Calculated properties

| Formula | System | Theory | Remark | Result |
|---|---|---|---|---|
| MoCl4(OH) + Cl⁺ dissociation channel of the isolated, rearranged MoCl5(OH)⁺ ion | - | ωB97M-V//ωB97X-D3(BJ) | not checked against measurements | reaction energy for dissociation at 0 K 5.24 eV |
| C2H4 adsorbed on the β-Si3N4(0001) surface bearing 6.0 F and 6.0 NH groups per nm² | undissociated, 0.67 molecules/nm² | rev-vdW-DF2//r²SCAN+rVV10 | not checked against measurements | adsorption energy (negative if bound) -0.24 eV |
| H/Si(001)-(2×1) (fully covered apart from the reacting sites) | band of the wag of BH2 bonded to Ge and Si (one mode per cell) at the reacting site after the step B2H6(g) → BH3* + BH3(g) (at the two atoms of one dimer (bare Si and bare Ge)), 2.4 nm² surface cell | r²SCAN+rVV10 | not checked against measurements; this method's intensities are noisy on Si and Ge, and weak ones by twofold or more; the product may have lower forms | IR band intensity per simulation cell (electric field along the surface normal) 0.4 km/mol |
| TaCl5 on AlN(0001) with 75% of top Al sites capped by NH2 and 25% by NH3 | undissociated, 1.00 molecules/nm² | rev-vdW-DF2//r²SCAN+rVV10 | not checked against measurements; the slab has an unscreened polarization field | adsorption energy (negative if bound) -0.52 eV |
| a-In-Ga-O (cation ratio In:Ga = 1:1) | O atom (neighbours Ga at 1.88 Å (which has 5 O), Ga at 2.05 Å (5 O), In at 2.10 Å (5 O), In at 2.37 Å (6 O)), no defects, quench #3, broadening = 1 eV, energy calibrated to expt. ZnO peak | r²SCAN with half a core hole | not checked against measurements; a learned potential made the glass | X-ray absorption cross-section σ at O K-edge peak 1 of 3 1.19 Mb; O K-edge XAS intensity at the top of peak 2 of 3 (as a cross section) 1.02 Mb; σ_peak (O K-edge XAS, peak 3 of 3) 0.53 Mb |
| O interstitial at the asymmetric Σ75 (3 -4 0)/(2 -11 10) GB (θ = 52.2°) in CsCl-structured NiAl | site no. 128 of 141 in order of increasing energy from a machine-learning potential, 0.81 solutes per nm² | DFT-r2SCAN | may depend on the cell's size | min. O-Al interatomic distance, d_min 1.76 Å; Voronoi volume of the oxygen solute atom 8.7 Å3 |
| thin SiOCH layer, melted and quenched, on top of an hcp-Ru(11-20) surface | surface cell of 80 Å², layer of 58 atoms/nm², ensemble average over 2 samples | r²SCAN + Boltzmann transport | this method missed its lab check; a learned potential made the layer; some of the deposited atoms didn't stay | diffuse scattering fraction 1 - p (0 for specular scattering) 0.804; Δρ·d per surface, thick-film limit, averaged over current directions 6.19 μΩ cm nm; Δρ·d per surface, thick-film limit, I ∥ [0001] 3.57 μΩ cm nm; Δρ·d per surface, thick-film limit, I ∥ [1-100] 8.81 μΩ cm nm |
| amorphous phase of In-Ga-Zn-O with 1:4:1 cation stoichiometry | H atom (of a hydroxyl; nearest O at 0.994 and 1.70 Å; its O has Ga at 1.86 Å (which has 4 O), In at 2.11 Å (5 O)) at interstitial H (charge -1; as a hydroxyl; nearest metals Ga at 2.4 Å, In at 2.4 Å, Ga at 2.6 Å, Ga at 2.7 Å and Ga at 3.3 Å) | HSE06 on r²SCAN geometries | such values missed their lab check, which had only other elements; a learned potential made the glass; metals trap two of the electrons, and in HSE06 such forms are almost never as stable as charge +1; includes a lasting rearrangement of the glass | NQCC C_Q for ²H 0.209 MHz; asymmetry parameter of the nuclear quadrupole interaction 0.13 |
| clean amorphous Al2O3 | surface O atom (bonded to 2 Al, and to Si of the adsorbate; 0.3 Å below the adsorbate-free surface's top heavy atom; one of 2 alike) beside reacted SiCl4 (split into Cl2Si (on O) and 2 × Cl (on Al)), θ = 0.90 nm⁻² | PBEsol ΔSCF on r²SCAN+rVV10 geometries | its lab check passed, but had no case like this; one small patch, and a learned potential made the glass; other products may be lower | O 1s XPS peak position on a binding-energy scale zeroed at the adsorbate-free surface's vacuum level and calibrated with one measured line 538.56 eV; ΔE_B(O 1s) relative to the substrate line 1.67 eV |
| amorphous In-Ga-Zn oxide (In:Ga:Zn = 4:2:3) | Ga atom (bonded to 4 O at 1.85 to 1.92 Å) (the higher in coupling of 2 such), defect-free, quenched sample 2 | HSE06 on r²SCAN geometries | such values missed their lab check; a learned potential made the glass | ⁷¹Ga quadrupole coupling constant (C_Q) 16.3 MHz |
| cyclo[C(C(C)2)CHCHC(CH2)CHCH] adsorbed on Ru(0001) | - | r²SCAN+rVV10//rev-vdW-DF2 | the same calculation in rev-vdW-DF2 missed its lab check | reaction energy of formation from gaseous CH4 and gaseous H2 10.13 eV |
| monoclinic ZrO2 | lanthanum dopant on a zirconium site, charge +1, spin 1, about C1 symmetry, nucleus: Zr with 7 O at 2.03 to 2.45 Å, 2.06 Å from the atom with the most spin | r²SCAN on HSE06 geometries | a lower, rearranged state exists | quadrupole interaction constant eQV_zz/h for zirconium-91 28.8 MHz; site spin magnetisation (Voronoi-cell integration) -0.014 electrons |